Simulation summary

iron boride (Fe3B4) (space group #71)
functional: DFT (r2SCAN)
remark: metallic, and in good metals electrons carry most of the heat
Pugh's ductility index (B/G): 1.62
longitudinal wave velocity: 8.63 km/s
transverse elastic wave velocity v_t: 5.02 km/s
mean sound velocity v_m: 5.57 km/s
T_Debye: 838 K
theoretical minimum κ_L: 2.7 W/mK

C23H18Ag2N12 (space group #1)
functional: r2SCAN+rVV10
Pugh's ductility index (B/G): 3.51
longitudinal wave velocity: 3.26 km/s
transverse elastic wave velocity v_t: 1.48 km/s
mean sound velocity v_m: 1.67 km/s
T_Debye: 220 K
theoretical minimum κ_L: 0.68 W/mK